## a shorted capacitor of tetragonal (P4mm) KNbO3 (001) between Ir-ended IrAl(001) electrodes, 17 cation planes thick, ending in KO, CsCl-type IrAl strained to fit the film, abrupt single-domain model
RPBE on r2SCAN+rVV10 geometries results
remark: not checked against measurements; the electrode is strained by up to 6.1%; sensitive to the k-mesh; carriers spilled into the film in r2SCAN+rVV10, so barriers and fields reflect a pinned band edge, not the interface
out-of-plane electric field in the film (negative if it opposes the polarization): -2.3 MV/cm

## nitrogen substituting for oxygen in amorphous indium gallium oxide with In:Ga = 1:5, on a threefold O site with Ga (1.82, 1.85 Å) and In (2.13 Å) neighbors in the defect-free host, Fermi energy at the conduction band edge, with respect to ½N2 and ½O2
r²SCAN results
remark: a learned potential made the glass; not checked against measurements, and a related check on crystals missed; a single hole may be bound too weakly; one site in one model
formation energy (charge 0): 4.63 eV

## amorphous Al2O3 with 7.2 F atoms/nm², C atom (bonded to 2 H and C, and to Al of the surface) of intact adsorbed AlEt3, adsorption density 0.90 nm⁻²
r2SCAN+rVV10 results
remark: one small patch, and a learned potential made the glass; the surface is metastable, as it has a lower form; partly dissociated, with a bond stretched by over 18%; a bond of the surface opens
bond length C-H: 1.11 Å
bond length C-C: 1.53 Å
bond length C-Al (to the surface): 2.00 Å
height above the adsorbate-free surface's top heavy atom: 0.5 Å

## the reaction SiHF3* → SiHF2* + F* on Si/Ti-terminated C54-TiSi2(131) (axes a < b < c)
harmonic transition-state theory on rev-vdW-DF2 results
remark: this method missed its lab check on barriers; the barrier may be too low, as DFT didn't follow the whole path
log10 of the forward rate constant in s⁻¹ (200 °C): 12.0
log10 of the forward rate constant in s⁻¹ (300 °C): 12.1
log10 of the forward rate constant in s⁻¹ (400 °C): 12.1
log10 of the backward rate constant in s⁻¹ (300 °C, per site at unit coverages): 5.0
log10 of the reaction probability per collision from the gas (300 °C): 0.0

## monoclinic HfO2, point defect La_Hf, charge -1, atom: O with 2 Hf at 1.97 to 2.07 Å and 1 La at 2.26 Å, 2.3 Å from the defect
r2SCAN ΔSCF results
remark: such values missed their lab check
core-level O 1s binding-energy shift (relative to the same site in the perfect crystal): -0.61 eV
core-level O 1s binding-energy shift (relative to the mean over O's sites in the perfect crystal): -0.86 eV
initial-state part of the O 1s shift (relative to the same site in the perfect crystal): -0.60 eV
final-state (screening) part of the O 1s shift (relative to the same site in the perfect crystal): -0.01 eV

## α-cristobalite SiO2(101) with 4.9 Q³ silanols/nm², Zr atom (in Cl3Zr; bonded to 3 Cl, and to 2 O of the surface) of the adsorbed product of the step O-SiMe3* + ZrCl4 → O-ZrCl3* + SiMe3Cl (earlier: SiMe3(NMe2) binds at O-H and loses NMe2 as HNMe2), adsorption density 0.61 nm⁻²
PBEsol ΔSCF on r2SCAN+rVV10 geometries results
remark: its lab check passed, but had no case like this; its calibration, in a metal, may not carry over; the product may have lower forms; less sure for a transition metal in a compound
core-level Zr 3d5/2 binding energy (from the vacuum level of the adsorbate-free surface, calibrated to one measured line): 188.03 eV

## AlHBr adsorbed on the W(110) surface
rev-vdW-DF2 results
remark: this method missed its lab check; some starts fell apart, so it may be short-lived
formation energy (against Al(s) and HBr(g)): -3.03 eV

## IrF* → Ir* + F* on H-precovered Ir(211) (5.5 H/nm²), surface cell area 1.09 nm²
optB88-vdW//rev-vdW-DF2 results
remark: the same calculation in rev-vdW-DF2 missed its lab check on clean surfaces' barriers
activation barrier from the adsorbed reactant: 1.04 eV
reverse activation barrier from the separately adsorbed products: 0.12 eV
energy of the transition state less that on the clean surface, both relative to the gas: 0.84 eV